compound  symmetry  system  theory  ionisation energy [eV]
CuGaTeSe  I212121  (101) surface, ending in Cu over Se, from the bulk band edges  r2SCAN+rVV10  4.92